one-shot HSE06 on r²SCAN+rVV10 orbitals and geometries run on vacuum-separated HfO₂ (100) slab containing 6 cation planes and constructed from the nonpolar orthorhombic structure (space group Pbcn), top and bottom surfaces each with 2 H₂O added per 30 Å², Miller indices of the 4.9 × 5.7 × 5.2 Å cell (remark: this method missed its lab check; sensitive to the arrangement of H; the k-mesh can miss a band edge) finished: ionisation potential from the bulk valence band maximum averaged over the two faces = 8.30 eV